GGA-PBEsol gives O substituting for N at the (10-11) twin boundary in WC-type TaN (one solute atom per 0.90 nm²) (remark: not checked against measurements) a segregation energy from a substitutional site in bulk TaN (negative if bound) (most stable site) of -0.65 eV.